* Ti3MoN5 (titanium molybdenum nitride) (C2/m): r2SCAN magnetization M 0.00 μB per atom
* Ti3CrC4 (titanium chromium carbide) (Pm-3m): r2SCAN magnetization M 0.00 μB per atom
* intermetallic Ti2AuGa (Pmm2): r2SCAN (remark: the magnetic order is undecided) magnetization M 0.00 μB per atom
* WRh3As5 (P-4c2): r2SCAN+rVV10 magnetization M 0.00 μB per atom
* ThCo2Si2 (thorium cobalt silicide) (I4/mmm): r2SCAN magnetization M 0.29 μB per atom
* Ba3WInP4 (barium tungsten indium phosphide) (P21/m): r2SCAN magnetization M 0.00 μB per atom
* SrC2 (Cmcm): r2SCAN magnetization M 0.00 μB per atom
* NiInO3 (nickel indium oxide) (R3): r2SCAN+U magnetization M 0.20 μB per atom
* ScFeC (scandium iron carbide) (P42/mmc): r2SCAN magnetization M 0.00 μB per atom
* Nb4C3N (R-3m): LDA magnetization M 0.00 μB per atom
* intermetallic Ta3Cr (Pm-3n): r2SCAN magnetization M 0.00 μB per atom
* Mg5CrAs4 (magnesium chromium arsenide) (I212121): r2SCAN+rVV10 magnetization M 0.40 μB per atom